Calculated properties

r²SCAN predicts that moganite (SiO2) (C2/c) has a share of the positive part of the expansion at 300 K that modes with a negative Grüneisen parameter cancel, by r2SCAN of 3 % and a mean linear thermal expansion at 300 K in the full quasi-harmonic approximation by r2SCAN of 12.4 10⁻⁶/K. In experiments on SiO2 (amorphous, silica glass), the linear thermal expansion coefficient is 0.55 10⁻⁶/K. r2SCAN+rVV10 gives Na6GaGe2 (R-3m) a bulk modulus of 21 GPa. HSE06 predicts that AgHf4N3 (R-3m) (remark: without scattering by electrons; metallic, and in good metals electrons carry most of the heat; the lattice part leaves out scattering by electrons, so may be too high) has a lattice thermal conductivity along a at 300 K by the Boltzmann equation in HSE06 of 8.36 W/(m K), a lattice thermal conductivity along b at 300 K by the Boltzmann equation in HSE06 of 8.36 W/(m K), a lattice thermal conductivity along c at 300 K by the Boltzmann equation in HSE06 of 2.58 W/(m K), a mean lattice thermal conductivity with one isotope of each element at 300 K by the Boltzmann equation in HSE06 of 6.65 W/(m K) and a lattice thermal conductivity in its best direction at 300 K by the Boltzmann equation in HSE06 of 8.36 W/(m K). r2SCAN+D4 predicts that GeSe (Cmcm) has a formation energy of -0.22 eV/atom. When GeSe (Pnma) is measured, the formation enthalpy is -50.3 kJ/mol (298.15 K). HSE06 predicts that GdScO3 (Pnma) (remark: the magnetic order is undecided) has a largest atomic moment of 6.86 μB, a magnetisation of 0.00 T and a lead of parallel spins over the best other order of -1 meV per magnetic atom. r2SCAN, from the optical spectrum gives Ti5ON4 (Immm) a plasma energy of the free electrons of 7.23 eV. r2SCAN+rVV10 gives Er3CuGeS7 (P6_3) a volume of 19.6 Å³/atom. r²SCAN gives Ba2LaO3 (Immm) a volume of 19.6 Å³/atom. r2SCAN+U, Reuss's bound at 300 K predicts that beta-NiC2O4 has a Reuss bulk modulus at 300 K by r2SCAN+U of 48.5 GPa. r²SCAN gives a (100)-oriented surface of MoPt3 (Pmmn) a surface energy of 1.96 J/m2. r²SCAN predicts that LaCuSi (P6_3/mmc) has a density of 5.93 g/cm³, an energy above competing phases of -41 meV/atom, a cohesive energy of 4.83 eV/atom and a states at Fermi level of 0.30 per eV per atom. r²SCAN predicts that Al3BN4 (Cm) has a volume of 9.3 Å³/atom. r²SCAN gives CaCd2Se3 (Cc) an electronic permittivity by r2SCAN of 5.22. r²SCAN predicts that Ti2MoIn (P4/mmm) has a magnetic moment of 0.00 μB/atom. r2SCAN's bands fitted to HSE06's (with spin-orbit coupling) predicts that kesterite-type Ag2ZnGeS4 has a band gap of the bands used, in HSE06 with spin-orbit coupling of 2.17 eV. r2SCAN+rVV10 gives HgCd3S4 (P-43m) a formation energy of -0.64 eV/atom. r²SCAN gives η-carbide-type Ti4Cu2O (remark: the magnetic order is undecided) a magnetic moment of 0.32 μB/atom. r²SCAN gives Sc2InTe (R-3m) a shear modulus of 30 GPa and a Young's modulus of 77 GPa. PBEsol predicts that a (001)-oriented surface of Ta2Cr2C3 (C2/m) (spin-paired calculation) has a surface energy of 2.60 J/m2. r2SCAN+rVV10 predicts that Sn2As2Te5 (Cm) has a formation energy of -0.10 eV/atom. r²SCAN gives Si2TeS (P21/m) a volume of 23.6 Å³/atom. strained cells' levels (r2SCAN, without spin-orbit coupling) predicts that CsTlTe5 (Cmcm) has an electrons' deformation potential of 1.9 eV. r²SCAN predicts that a (213)-oriented surface of Fe4CoB2P (I4/mcm) has a surface energy of 2.08 J/m2. r2SCAN0 gives Zn3BeTe4 (P-43m) a formation energy of -0.65 eV/atom.